formula  symmetry  system  method  result
pyroxene-type BiGaO$_{3}$  -  uniaxial strain ∥ [001]: +1.2%  r2SCAN  maximum first-shell bond length around gallium 1.869 Å; mean ε$_{trans}$ -0.300 %
ScGaN$_{2}$  P2/m  +2.4% isotropic strain within the (100) plane  HSE06  maximum first-shell bond length around gallium 2.248 Å; out-of-plane strain normal to (100) -1.519 %
Ag$_{2}$Ga$_{2}$GeO$_{6}$  C2/m  external pressure of 3 GPa  PBEsol  maximum first-shell bond length around gallium 2.000 Å; dilatation ΔV/V -2.435 %
GaIn$_{3}$As$_{4}$  P2/m  external pressure of 3 GPa  r2SCAN  maximum first-shell bond length around gallium 2.718 Å; dilatation ΔV/V -3.763 %
beta-Ga2O3  C2/m  -1.6% uniaxial strain along [100]  r2SCAN  maximum first-shell bond length around gallium 2.080 Å; mean ε$_{trans}$ 0.474 %
CsGaSe$_{2}$  C2/c  external pressure of 1 GPa  r2SCAN  maximum first-shell bond length around gallium 2.414 Å; dilatation ΔV/V -6.379 %
Ag$_{2}$InGaSeTe$_{3}$  P1  external pressure of 4 GPa  HSE06  maximum first-shell bond length around gallium 2.588 Å; dilatation ΔV/V -7.319 %
InGa$_{3}$N$_{4}$  Pmm2  external pressure of 4 GPa  r2SCAN  maximum first-shell bond length around gallium 1.969 Å; dilatation ΔV/V -2.103 %
In$_{3}$GaP$_{2}$Sb$_{2}$  C2  +1% isotropic strain within the (100) plane  r2SCAN  maximum first-shell bond length around gallium 2.670 Å; out-of-plane strain normal to (100) -1.048 %
GaAl3N4  C2/m  -1.5% biaxial strain in the (001) plane  r2SCAN  maximum first-shell bond length around gallium 2.090 Å; out-of-plane strain normal to (001) 0.933 %
Sc$_{3}$GaN$_{4}$  Cmmm  -1% isotropic strain within the (010) plane  r2SCAN  maximum first-shell bond length around gallium 2.319 Å; out-of-plane strain normal to (010) 0.955 %
Sc2GaP  Cmcm  -0.5% biaxial strain in the (001) plane  r2SCAN  maximum first-shell bond length around gallium 3.104 Å; out-of-plane strain normal to (001) 0.365 %
In$_{3}$GaTeS$_{3}$  Pm  +1.5% isotropic strain within the (001) plane  r2SCAN  maximum first-shell bond length around gallium 2.700 Å; out-of-plane strain normal to (001) -0.495 %
CuCdGaS$_{3}$  Cm  +3% isotropic strain within the (001) plane  r2SCAN  maximum first-shell bond length around gallium 2.391 Å; out-of-plane strain normal to (001) -3.322 %
AgGaSeTe  Cc  at 6 GPa  HSE06  maximum first-shell bond length around gallium 2.559 Å; dilatation ΔV/V -9.231 %
ScIrGa$_{2}$  Cmcm  uniaxial strain ∥ [010]: -1.5%  r2SCAN  maximum first-shell bond length around gallium 3.221 Å; mean ε$_{trans}$ 0.551 %